Ru, -2.4% biaxial strain in the (10-10) plane, other dimensions held
functional: DFT-PBE
near-Fermi-level density of states (DOS, window half-width ≈ 0.2 eV): 0.757 states/eV per atom
Fermi-surface average of v_F: 7.084 10⁵ m/s
total energy per atom referenced to zero strain: 41.76 meV per atom
mean biaxial stress (tension positive): -21.38 GPa

MnNiP [P-62m, No. 189], +1.6% biaxial strain in the (0001) plane, other dimensions held
functional: PBE+rVV10L
near-Fermi-level density of states (DOS, window half-width ≈ 0.2 eV): 0.711 states/eV per atom
spin polarisation near the Fermi level: -48.61 %
largest single-site spin moment (m_max): 2.523 μB